Calculations on the neutral point defect V$_{\mathrm{Bi}}$ in Ti$_6$InBi (#200) (32-atom cell, chemical potentials of the pure elements) with HSE06 hybrid DFT (remark: doubtful: it includes the strain energy of another functional's geometry) yield a defect formation enthalpy ΔH$_f$ of 4.05 eV. With GGA-PBEsol, we obtain for a neutral La vacancy (next to 2 C, 1 N and 3 O) in La6CN2O3 (C2/m) (36-atom cell, from the pure elements) a defect formation enthalpy ΔH$_f$ of 3.88 eV. With rev-vdW-DF2, we obtain for the neutral point defect Sn$_{\mathrm{Zn}}$ in Ca$_2$ZnSn (#123) (32-atom cell, chemical potentials of the pure elements) a defect formation enthalpy ΔH$_f$ of -0.41 eV. Calculations on the neutral point defect V$_{\mathrm{In}}$ (site 2 of 6) in In$_6$AlSb$_7$ (#1) (28-atom cell, chemical potentials of the pure elements) with PET-OMat-S (machine-learned potential) yield a defect formation enthalpy ΔH$_f$ of 2.24 eV. Calculations on a neutral Ba-on-In antisite in BaInO3 (Pm-3m) (35-atom cell, from the pure elements) with GGA-PBEsol yield a defect formation enthalpy ΔH$_f$ of 0.78 eV. Calculations on a neutral W-on-Mo antisite (site 2 of 2) in TaWMo2N4 (C2) (24-atom cell, from the pure elements) with SOGGA (remark: doubtful: it includes the strain energy of another functional's geometry) yield a defect formation enthalpy ΔH$_f$ of 0.43 eV. Calculations on the neutral point defect Ti$_{\mathrm{Hf}}$ in Hf$_3$Ti$_4$TaN$_8$ (#166) (32-atom cell, chemical potentials of the pure elements) with vdW-DF2 (remark: doubtful: it includes the strain energy of another functional's geometry) yield a defect formation enthalpy ΔH$_f$ of -0.61 eV. With SG4, we obtain for the neutral point defect V$_{\mathrm{Rh}}$ (4-fold site) in Sc$_2$Rh$_5$AlB$_2$ (#127) (40-atom cell, chemical potentials of the pure elements) (remark: doubtful: it includes the strain energy of another functional's geometry) a defect formation enthalpy ΔH$_f$ of 3.07 eV. Calculations on the neutral point defect Mg$_{\mathrm{i}}$ in Mg$_3$ZnSn$_2$O$_8$ (#44) (28-atom cell, chemical potentials of the pure elements) with MACE-MPA-0 (machine-learned potential) yield a defect formation enthalpy ΔH$_f$ of 1.46 eV. With HSE06+D3(BJ), we obtain for the neutral point defect Se$_{\mathrm{i}}$ in Bi$_3$Sb$_3$Se$_2$Te$_7$ (#1) (30-atom cell, chemical potentials of the pure elements) (remark: doubtful: it includes the strain energy of another functional's geometry) a defect formation enthalpy ΔH$_f$ of 0.56 eV. With r2SCAN meta-GGA, we obtain for the neutral point defect V$_{\mathrm{Fr}}$ in FrTl$_2$Cl$_3$ (#139) (30-atom cell, chemical potentials of the pure elements) a defect formation enthalpy ΔH$_f$ of 4.78 eV. With GGA-PBEsol, we obtain for a neutral Sb vacancy (site 2 of 3) in La4Ni3Sb8 (Fmm2) (30-atom cell, from the pure elements) a defect formation enthalpy ΔH$_f$ of 1.34 eV. Calculations on the neutral point defect V$_{\mathrm{In}}$ (site 7 of 8) in ordered InP$_{0.875}$Sb$_{0.125}$ (#160) (48-atom cell, chemical potentials of the pure elements) with MACE-MPA-0+D3(BJ) (machine-learned potential) yield a defect formation enthalpy ΔH$_f$ of 0.47 eV. Calculations on the neutral point defect V$_{\mathrm{In}}$ (site 2 of 3) in In$_3$Ga$_5$P$_7$As (#8) (32-atom cell, chemical potentials of the pure elements) with MACE-MPA-0+D3(BJ) (machine-learned potential) yield a defect formation enthalpy ΔH$_f$ of 2.71 eV. Calculations on the neutral point defect V$_{\mathrm{Sc}}$ (11-fold site) in Sc$_5$Sn$_2$Sb (#140) (32-atom cell, chemical potentials of the pure elements) with BLYP (remark: doubtful: it includes the strain energy of another functional's geometry) yield a defect formation enthalpy ΔH$_f$ of 0.91 eV. Calculations on the neutral point defect V$_{\mathrm{Pd}}$ (next to 4 Al and 8 Pd) in Pd$_5$Au$_2$Al (#139) (32-atom cell, chemical potentials of the pure elements) with GAM yield a defect formation enthalpy ΔH$_f$ of 1.10 eV. Calculations on the neutral point defect S$_{\mathrm{Se}}$ in Y$_2$SSe$_2$ (#71) (35-atom cell, chemical potentials of the pure elements) with GGA-PBEsol yield a defect formation enthalpy ΔH$_f$ of -0.40 eV. Calculations on the neutral point defect H$_{\mathrm{i}}$ in Al$_3$P$_2$As (#156) (24-atom cell, chemical potentials of the pure elements) with PBEsol+D3(BJ) (remark: doubtful: it includes the strain energy of another functional's geometry) yield a defect formation enthalpy ΔH$_f$ of 1.72 eV. With PET-OMat-S+D3(BJ) (machine-learned potential), we obtain for a neutral Se-on-Te antisite (site 3 of 3) in Sb2SeTe2 (P-1) (30-atom cell, from the pure elements) a defect formation enthalpy ΔH$_f$ of -0.31 eV. With GGA-PBEsol, we obtain for the neutral point defect Ga$_{\mathrm{Ag}}$ in BaAgGa$_3$ (#107) (25-atom cell, chemical potentials of the pure elements) a defect formation enthalpy ΔH$_f$ of -0.43 eV. Calculations on a neutral S vacancy in Cu3AsS4 (P-43m) (32-atom cell, from the pure elements) with GGA-PBEsol yield a defect formation enthalpy ΔH$_f$ of 1.05 eV. Calculations on the neutral point defect V$_{\mathrm{Ni}}$ in Mg$_4$RhNi (#123) (24-atom cell, chemical potentials of the pure elements) with MS-PBEl (remark: doubtful: it includes the strain energy of another functional's geometry) yield a defect formation enthalpy ΔH$_f$ of 0.78 eV. With SevenNet-l3i5 (machine-learned potential), we obtain for the neutral point defect Co$_{\mathrm{Al}}$ in CoAlSi (#216) (24-atom cell, chemical potentials of the pure elements) a defect formation enthalpy ΔH$_f$ of 1.25 eV. With GGA-PBEsol, we obtain for the neutral point defect Mo$_{\mathrm{Nb}}$ in MoNbAs$_3$ (#12) (30-atom cell, chemical potentials of the pure elements) a defect formation enthalpy ΔH$_f$ of 0.32 eV.